Computed values

ZrTa4Mn5 (P4/mmm) | DFT (r2SCAN) | average interband contribution to Im(ε) in the 800–2500 nm range 16